Simulation summary

With r2SCAN meta-GGA, we obtain for an O atom (bonded to 1 In and 2 Zn at 1.91 to 2.09 Å) in a-InGaZnO4 at a low density of 4.75 g/cm³ (defect-free, quenched sample 2) (remark: such values missed their lab check; a learned potential made the glass) a NQCC C_Q for ¹⁷O of 5.16 MHz and an EFG asymmetry parameter η of 0.18.